Task: estimate the r2SCAN meta-GGA result for MgHf3N4 (Pm-3m).
Answer: net moment 0.0 μB/atom

Task: estimate the r2SCAN meta-GGA result for CrLuSSe (R3m).
Answer: largest atomic moment 3.79 μB and magnetisation 0.54 T

Task: estimate the r²SCAN+rVV10 result for Bi2Cu2HgS5 (R3m).
Answer: density 6.76 g/cm³, energy above competing phases 57 meV/atom and cohesive energy 3.24 eV/atom

Task: estimate the DFT (PBEsol) result for AsH2Rb (Pc).
Answer: computed band gap 1.6 eV

Q: What does PBEsol, for the best-conducting or the mean polarisation give for ScHfN2 (I41/amd) (wavelength: 633, thickness: 10)?
A: The energy of the lowest plasmon for the best-conducting or the mean polarisation is 2.33 eV.

Q: What does r2SCAN meta-GGA give for CuFSeSr (P4/nmm)?
A: The net moment is 0.0 μB/atom.

Task: estimate the HSE06 hybrid DFT result for K2LuS4Sc (R-3m).
Answer: energy of formation -2.0 eV/atom

Q: What does HSE06 hybrid DFT give for BaSe3Si (Cmc2_1)?
A: The computed least direct gap is 2.65 eV.